- IrAl(001)/PbTiO$_{3}$(001)/IrAl(001) capacitor (P4mm film, Ir-terminated electrodes) under short-circuit boundary conditions, 17 cation planes thick, ending in TiO2, CsCl-type IrAl strained to fit the film, abrupt single-domain model: r2SCAN+rVV10 (remark: not checked against measurements; the electrode is strained by up to 8.3%; carriers spilled into the film in r2SCAN+rVV10, so barriers and fields reflect a pinned band edge, not the interface) zero-field out-of-plane polarisation of the structure at the centre of the film 78.9 μC/cm2, mid-film electric displacement 77.2 μC/cm2